Computed values

With RPBE, we obtain for a single Co adatom on Mo(110) with Ni in a quarter of its top layer (remark: not checked against measurements; the added element's arrangement is assumed) a hopping diffusion barrier in the easiest direction of 0.547 eV and a barrier for exchange with a surface atom of 0.873 eV. Calculations on the gas-phase ion-pair dissociation e⁻ + CO(OH)2 → HOCO2⁻ + H⁺ + e⁻ (parent molecule: carbonic acid) with ωB97M-V//ωB97X-D3(BJ) (remark: not checked against measurements) yield a thermochemical threshold energy at 0 K of 14.49 eV. Calculations on LuRh3B2 (P6/mmm, No. 191) (structure optimized with r2SCAN) with r2SCAN + Boltzmann transport with a constant mean free path (remark: this method missed its lab check; may not be converged; the bands' parts of the mean Hall coefficient nearly cancel, so unequal scattering could change even its sign; so anisotropic that a polycrystal's value can lie far from the mean) yield an ordinary weak-field Hall coefficient at 295 K (negative if electron-like) (field along a) of 1.82 ×10⁻¹⁰ m³/C, an ordinary weak-field Hall coefficient at 295 K (negative if electron-like) (field along c) of 1.14 ×10⁻¹⁰ m³/C and an ordinary weak-field Hall coefficient at 295 K (negative if electron-like) (averaged over directions) of 1.59 ×10⁻¹⁰ m³/C. With LC-ωPBE-D3(BJ)/SMD//B3LYP-D4, we obtain for aqueous silicon–silicon bond oxidation in the Si(SiH3)(OH)2–SiH3 cluster model of Si with peracetic acid as the oxidizer (stepwise oxidative pathway, 1 M etchant, 3 added explicit waters) (remark: this method missed its lab check; the change with temperature is unreliable) a log10 of the Eyring rate per bond in s⁻¹ (80 °C, 1 mol/L of etchant) of -2.7. With DFT (r2SCAN), we obtain for an O atom (bonded to 1 In, 1 Ga and 2 Zn; 3.23 Å from the defect) at an O vacancy (charge 0; the missing O was bonded to 1 In and 2 Zn; nearest metals Zn at 1.9 Å, In at 1.9 Å, Zn at 2.3 Å, Ga at 2.8 Å and Ga at 3.0 Å) in amorphous InGaZnO4 (remark: not checked against measurements; a learned potential made the glass; with the core hole its sign may differ) an initial-state O 1s binding-energy shift (relative to its element's mean in the defect-free film) of -0.13 eV and an initial-state O 1s binding-energy shift (relative to the same atom without the defect) of 0.10 eV. With optB88-vdW//rev-vdW-DF2, we obtain for the Si2Cl6(a) → SiCl2SiCl3(a) + Cl(a) step on the C49-TiSi2(021) slab terminated by Si (bulk cell with a < c < b) (remark: not checked against measurements) a reaction energy (each species adsorbed separately) of -1.14 eV. Calculations on one N2 molecule in a-Si4O5N2 (at rest in the lowest-energy site of one cell, centered 2.74 Å from the nearest atom of the pristine glass, shortest contact N–O 2.71 Å) with r2SCAN+rVV10 (remark: a learned potential made the glass) yield a harmonic wavenumber of the guest with the glass held still (highest mode) of 2500 cm-1, a harmonic wavenumber of the guest with the glass held still (2nd highest mode) of 210 cm-1, a harmonic wavenumber of the guest with the glass held still (3rd highest mode) of 200 cm-1, a harmonic wavenumber of the guest with the glass held still (4th highest mode) of 110 cm-1, a harmonic wavenumber of the guest with the glass held still (5th highest mode) of 110 cm-1 and a harmonic wavenumber of the guest with the glass held still (6th highest mode) of 30 cm-1. Calculations on vacancy-compensated Ba-doped Hf0.5Zr0.5O2 (monoclinic, P21/c) with 3.12% Ba on cation sites and 1.56% vacancies on O sites (in-plane lattice fixed to the polar phase's (001) plane at -2% biaxial strain, most stable orientation of this phase, one Zr16Hf15BaO63 special quasirandom structure) with r2SCAN+rVV10 yield an effective coordination number of Ba of 5.8, a mean bond length of Ba of 2.540 Å, an effective coordination number of Hf of 6.6, a mean bond length of Hf of 2.108 Å, an effective coordination number of Zr of 6.5 and a mean bond length of Zr of 2.121 Å. Calculations on the initial uptake of bis(cyclopentadienyl)dimethylhafnium after the inhibitor (dimethylamino)trimethylsilane (100 Pa; a layer with a one-molecule gap in each cell wherever it stays) on W(110) (bare) against a-Si3N4 terminated by NH2 at 4.3 per nm² and NH at 4.3 per nm² (precursor pressure of 10 Pa) with transition-state theory on optB88-vdW//r2SCAN+rVV10 (no better than guessing on published processes) (remark: r2SCAN+rVV10 missed its lab check on sticking probabilities; first steps on ideal surfaces, not a film's selectivity; one patch of a glass that a learned potential made; the slab has a lower form; this approach missed its lab check on selectivity; uptake on W(110) may be too high) yield a log10 of the uptake rate on W(110) over that on Si3N4 (150 °C) of 6.9. With r2SCAN on r2SCAN+rVV10 geometries, we obtain for a free-standing (210) film of 4 cation layers cut from brookite (Pbca) TiO2 (indexed on a 9.2 × 5.4 × 5.1 Å cell, bare) (remark: not checked against measurements) a surface energy (mean of both faces) of 0.91 J/m² and a magnitude of the difference between its faces' vacuum levels of 0.01 eV. Calculations on the gas-phase ion-pair formation e⁻ + SnH2(OH)2 → SnH2(OH)⁺ + OH⁻ + e⁻ with r2SCAN-D4//ωB97X-D3(BJ) (remark: not checked against measurements) yield a thermochemical threshold energy at 0 K of 9.75 eV. With HSE06-D3(BJ)//r2SCAN+rVV10, we obtain for the reaction NH2* + HCOOH → O2CH* + NH3 (surface group's replacement) on β-Si3N4(10-10), surface coverage 4.5 NH2 nm⁻² and 4.5 NH nm⁻² (1.32 nm² supercell) (remark: not checked against measurements) an adsorption energy before reaction (negative if bound) of -0.93 eV, a reaction energy (from the separated reactants to the separated products) of -0.48 eV, a reaction energy (from the separated reactants to the adsorbed products, before desorption) of -0.90 eV and a desorption energy of the gaseous product of 0.42 eV. With scalar-relativistic MP2, we obtain for the Nb–Ag pair (neutral atoms, isolated) (most stable electronic state found, E = 0 for the dissociated atoms) (remark: not checked against measurements) an interaction energy (1 Å apart) of 202.5 eV, an interaction energy (1.1 Å apart) of 127.1 eV, an interaction energy (1.2 Å apart) of 81.05 eV, an interaction energy (1.3 Å apart) of 51.80 eV, an interaction energy (1.4 Å apart) of 33.34 eV and an interaction energy (1.5 Å apart) of 21.25 eV. Calculations on PCl3 adsorbed on amorphous HfO2 with 6.7 OH per nm² (1.19 nm² cell) with transition-state theory on rev-vdW-DF2//r2SCAN+rVV10 (remark: not checked against measurements; one patch of a glass that a learned potential made) yield a Arrhenius activation energy of molecular desorption (250 °C) of 0.57 eV, a log10 of the rate constant of molecular desorption in s⁻¹ (150 °C) of 9.5, a log10 of the rate constant of molecular desorption in s⁻¹ (250 °C) of 10.8, a log10 of the rate constant of molecular desorption in s⁻¹ (350 °C) of 11.7 and a log10 of the rate constant of molecular desorption in s⁻¹ (450 °C) of 12.3. With DFT (r2SCAN), we obtain for an In atom (bonded to 6 O; 3.78 Å from the defect) at an O vacancy holding two H (charge +2; as one H on metal and a hydroxyl; the missing O was bonded to 2 In and 2 Zn; nearest metals In at 2.0 Å, Zn at 2.1 Å, In at 2.7 Å, Zn at 3.3 Å and Zn at 3.4 Å) in amorphous In-Zn oxide (In:Zn = 2:1) (remark: not checked against measurements; a learned potential made the glass; without the cell's charged background, about 0.2 eV higher per unit of positive charge; with the core hole its sign may differ) an initial-state In 1s binding-energy shift (relative to its element's mean in the defect-free film) of -0.06 eV and an initial-state In 1s binding-energy shift (relative to the same atom without the defect) of 0.01 eV. With r2SCAN+rVV10, we obtain for polar orthorhombic (Pca21) HfO2 with Ta on 12.5% of the cation sites and N on 6.25% of the anion sites (fully relaxed, one Hf28Ta4O60N4 SQS, uniform shift-across (SA) switching path through Pbcm, O passing through the cation planes) a mean travel of the anions relative to the cations of 0.683 Å and an effective charge of an anion over its travel of -2.04 e. With LAK ΔSCF on r2SCAN geometries, we obtain for an O atom (neighbours Ga at 1.84 Å (which has 4 O), In at 2.11 Å (5 O), In at 2.22 Å (5 O)) in amorphous oxide with a metal composition of In:Ga:Zn = 2:2:1 (defect-free quenched configuration #6) (remark: not checked against measurements; a learned potential made the glass) a core-level O 1s binding-energy shift (relative to its element's mean in the defect-free film) of -0.05 eV. With rev-vdW-DF2 on r2SCAN+rVV10 geometries, we obtain for the reaction Si-Si + NH3 → Si-NH2 + H-Si of one molecule with one Si-Si bond in SiOₓ (amorphous, x = 1.5, cell formula Si44O66) (at one representative 2.33 Å bond, attacked Si coordinated to 3 O and 1 Si, leaving Si coordinated to 1 O and 3 Si at 104°, 108° and 114° to that bond) (remark: barely checked against measurements; the glass is a bond-switching model; other bonds change too; probably about 0.2 eV too low, to judge by coupled cluster on molecules; the highest of 2 saddles) a transition-state energy (relative to the free gas and the empty glass) of 2.40 eV. With harmonic transition-state theory on r2SCAN+rVV10//rev-vdW-DF2, we obtain for the reaction Cu(acac)* + O* → Cu(CH3C(O)CHC(CH2)O)* + OH* on Cu(111) (acac: acetylacetonate) (remark: the same calculation in rev-vdW-DF2 missed its lab check on barriers) a log10 of the forward rate constant in s⁻¹ (200 °C, per site at unit coverages) of 6.9, a log10 of the forward rate constant in s⁻¹ (300 °C, per site at unit coverages) of 7.7, a log10 of the forward rate constant in s⁻¹ (400 °C, per site at unit coverages) of 8.3 and a log10 of the backward rate constant in s⁻¹ (300 °C, per site at unit coverages) of 6.5. Calculations on tetragonal (P42/nmc) ZrO2:Gd,F with Gd at a cation-site fraction of 6.25% and F at an anion-site fraction of 3.12% (σ = 0, single SQS configuration, Zr30Gd2O62F2) with hybrid DFT (HSE06) (remark: not checked against measurements) yield a shortest edge of the pseudocubic cell of 5.103 Å, a middle edge of the pseudocubic cell of 5.110 Å and a longest edge of the pseudocubic cell of 5.221 Å. With LAK, we obtain for the N_O substitutional defect in an Pt(111)/amorphous Al2O3/Pt(111) metal-insulator-metal stack (1.1 angstrom from the electrode's outer atomic plane at interface no. 1, bonding partners 2 Al and 1 Pt, 9.9×10¹³ per square centimetre) (remark: one site in one model; the defect moves or rebonds away from this site; includes a wider rearrangement of the stack; another form of the defect shifts it differently; run without spin; only its sign was checked against measurements) a shift of the electron barrier (positive if the effective work function rises) of -0.02 eV. With PBE0-D3(BJ), we obtain for the gas-phase reaction TeHEt → TeH + Et (remark: spin-orbit coupling is treated only roughly) a bond dissociation enthalpy at 298 K of 208.5 kJ/mol and a reaction entropy at 298 K and 1 bar of 153 J/(mol K). With r2SCAN+rVV10, we obtain for a gain peak (mostly the scissor of PH2 bonded to Ge) in the infrared difference spectrum (after less before, reacting groups only, field normal to the surface, 20 cm-1 line width) of the step PH3(g) → PH2* + H* (at the two atoms of one dimer (bare Ge and bare Ge)) on clean (2 × 1) Si(001) surface (2.4 nm² surface cell) (remark: the product may have lower forms) a harmonic wavenumber of 1080 cm-1. With r2SCAN on r2SCAN+rVV10 geometries, we obtain for the reaction Si-Si + HF → Si-F + H-Si of one molecule with one Si-Si bond in SiOₓ (amorphous, x = 1.75, cell formula Si40O70) (at one 2.35 Å bond picked for a low product, with the attacked Si bonded to 3 O and 1 Si, and the leaving Si to 3 O and 1 Si at angles of 106°, 111° and 113° to the bond) (remark: not checked against measurements; the glass is a bond-switching model) an energy of the molecule beside the bond before it reacts (relative to the free gas and the empty glass) of -0.36 eV.